clean RuAl(110) surface, Cl atom (bonded to W, and to Ru of the surface; one of 2 alike) of intact adsorbed WCl6, coverage 1.00 per nm² by r²SCAN ΔSCF on r²SCAN+rVV10 geometries (remark: its lab check passed, but had no case like this; at best metastable, as a reacted form is lower) → Fermi-referenced Cl 2p3/2 XPS binding energy calibrated to a single measured peak 198.76 eV
amorphous oxide with a metal composition of In:Ga:Zn = 1:2:1, O atom (neighbours Ga at 1.84 Å (which has 4 O), Ga at 1.90 Å (4 O), In at 2.13 Å (5 O); 3.38 Å from the defect) at an O vacancy holding one H (charge -1; as H on metal; the missing O was bonded to 3 In and 1 Ga; nearest metals Ga at 2.3 Å, In at 2.3 Å, In at 2.4 Å, In at 2.5 Å and Zn at 3.1 Å) by LAK on r²SCAN geometries (remark: such values missed their lab check; a learned potential made the glass; it may ionize in a larger cell; metals trap two of the electrons, and in HSE06 such forms are almost never as stable as charge +1; includes a lasting rearrangement of the glass) → ¹⁷O quadrupole coupling constant (C_Q) 5.35 MHz, EFG asymmetry parameter η 0.37
4H-CSi, Li atom occupying a Si lattice site (Li_Si), 4H polytype, quasi-cubic (k) Si site, neutral, 3 unpaired electrons, 1e20 defects/cm³ by r²SCAN + T-matrix and Boltzmann transport (remark: this method missed its lab check; leaves out scattering by the defect's spin or reorientation; the change in the bonds probably reaches beyond the atoms calculated) → average defect scattering rate of 2 THz phonons from the force-constant difference alone 0.65 ns⁻¹, average defect scattering rate of 3 THz phonons from the force-constant difference alone 4.1 ns⁻¹, average defect scattering rate of 4 THz phonons from the force-constant difference alone 52 ns⁻¹, average defect scattering rate of 6 THz phonons from the force-constant difference alone 89 ns⁻¹, average defect scattering rate of 8 THz phonons from the force-constant difference alone 130 ns⁻¹, average defect scattering rate of 12 THz phonons from the force-constant difference alone 130 ns⁻¹
the reaction Ta(N(CH3)2)4(NH3)* → Ta(N(CH3)2)4* + NH3* on N-terminated ε-TaN(10-11) by r²SCAN+rVV10//rev-vdW-DF2 (remark: the same calculation in rev-vdW-DF2 missed its lab check) → E_a from the adsorbed reactant 0.43 eV
Pca2_1 Hf0.5Zr0.5O2 (001) slab in vacuum (6 cation layers), polar axis c, Hf and Zr in alternate planes, with 4 H2O taken up on each face per 26 Å² cell, faces named by its polarization as cut by r²SCAN+rVV10 (remark: not checked against measurements; the film left that phase as it relaxed, and what it became depends on the search) → separation of cation layers 1 and 2 (layer 1 at the face with positive polarization charge) 2.774 angstrom, separation of cation layers 2 and 3 (layer 1 at the face with positive polarization charge) 2.346 angstrom, separation of cation layers 3 and 4 (layer 1 at the face with positive polarization charge) 2.807 angstrom, separation of cation layers 4 and 5 (layer 1 at the face with positive polarization charge) 2.346 angstrom, separation of cation layers 5 and 6 (layer 1 at the face with positive polarization charge) 2.773 angstrom
α-quartz O2Si, native Si interstitial (Si_i), charge +3, spin 1/2, about C1 symmetry, nucleus: Si with 4 O at 1.58 to 1.79 Å, part of the defect, 3.64 Å from the atom with the most spin by PBEsol on HSE06 geometries (remark: this charge is never the stable one) → Voronoi spin population of the atom 0.007 electrons
the reaction Mo(N(CH3)2)* + H* → Mo* + HN(CH3)2* on Mo(111) by RPBE//rev-vdW-DF2 (remark: this method puts whole depositions too far uphill) → reaction energy for separately adsorbed reactants and products 0.71 eV
Pt (Fm-3m), isolated 1.81 nm thick (111) slab, 8 atomic layers, 300 K, current along [1-21] by RPBE on rescaled PBEsol geometries (remark: not checked against measurements) → width-normalized ballistic conductance at ΔE_F = -0.2 eV 41.0 G₀/nm, width-normalized ballistic conductance at ΔE_F = -0.1 eV 43.2 G₀/nm, width-normalized ballistic conductance at ΔE_F = +0.1 eV 34.6 G₀/nm, width-normalized ballistic conductance at ΔE_F = +0.2 eV 27.7 G₀/nm
amorphous oxide with a metal composition of In:Ga:Zn = 2:1:3, metal atom (of those within 4 Å) whose 1s level changes most at interstitial H (charge +1) by r²SCAN ΔSCF (remark: not checked against measurements; a learned potential made the glass) → dispersion (1 s.d.) of indium 3d core-level shifts among the 4 such sites occupied by indium 0.46 eV
P substituting for Sc at the Σ5 (210)[001] symmetric tilt grain boundary in L12 Al3Sc, 0.89 solute atoms per nm² by r2SCAN (remark: not checked against measurements) → energy of segregation from the same kind of site in bulk Al3Sc to the most stable site (negative if bound) -1.46 eV
diamond cubic Si (Fd-3m), B migration by the interstitial mechanism, path: the lowest for long-range travel, charge +1 by r2SCAN (remark: a rival form or path lies close; this method missed its lab check) → activation volume for migration (positive when the barrier increases with pressure) 15.8 Å³, strain derivative of the migration barrier for biaxial strain in the (001) plane (tensile positive) -121 meV/%, lower limit over orientations of the slope of hopping barrier versus tensile strain, uniaxial loading along [110] -81 meV/%, highest change in migration barrier per unit tensile strain over all orientations, uniaxial stress along [110] -33 meV/%
the gas-phase reaction AlMeF2 → AlMeF + F by PBE0-D3(BJ) (remark: not checked against measurements) → bond dissociation energy at 298 K (as an enthalpy) 634.1 kJ/mol, molar reaction entropy Δ_rS_m at 298 K and 1 bar 146 J/(mol K)
Pr-doped polar orthorhombic ZrO2 (Pca2₁) with Pr on 6.25% of cation sites and charge-compensating vacancies on 1.56% of O sites, stress-free, one quasi-random Zr30Pr2O63 cell, single domain, axis 1 the long one and 3 along the polarization as counted from fluorite by LDA (remark: not checked against measurements) → piezoelectric strain coefficient d33 -4.3 pm/V, piezoelectric strain coefficient d31 0.1 pm/V, piezoelectric strain coefficient d32 -3.3 pm/V, piezoelectric strain coefficient d15 -1.9 pm/V, piezoelectric strain coefficient d24 9.4 pm/V, film piezoelectric modulus d33,f under substrate clamping, along c -5.42 pm/V
aqueous Si–O hydrolysis (cluster: Si(OSiH3)F2-OSiH3, model for: SiO2, reagent: H2O, assisting species: NH3), 3 further explicit waters, etchant at 1 mol/L, associative path by ωB97M-V/SMD//B3LYP-D4 (remark: this method missed its lab check) → largest free energy barrier at 25 °C measured from the reactants or any preceding minimum 58.9 kJ/mol, lg(k/s⁻¹) per bond from Eyring theory at 25 °C and c(etchant) = 1 mol/L 2.5, log_10 of the per-bond second-order Eyring rate constant (M⁻¹ s⁻¹) at 25 °C in the dilute limit 5.3
aqueous conversion of [Ni(C2H3O2)2(H2O)3] (octahedral, triplet, ligand bound by 3 carboxyl O) to [Ni(C2H3O2)2(H2O)4] (octahedral, triplet, ligand bound by 2 carboxyl O), balanced by liquid water; ligand, in any protonation state: acetate by ωB97M-V/SMD//B3LYP-D4 with 12 explicit outer waters and a learned potential's vibrations (remark: not checked against measurements; unsure by about 10 kJ/mol) → standard Gibbs energy change at 25 °C 0.0 kJ/mol
solid In(C4H10NO)(Me)2 (C4H10NO has SMILES CNCCC[O-]), molecular crystal, space group P21, 2 formula units per primitive cell, hypothetical packing copied from the Ga analogue by rev-vdW-DF2 (remark: the real compound may be bridged, and far less volatile) → mass per unit volume 1.709 g cm⁻³, lattice repeat distance along the unique axis 7.245 angstrom, lowest optical phonon frequency at Γ 38 cm-1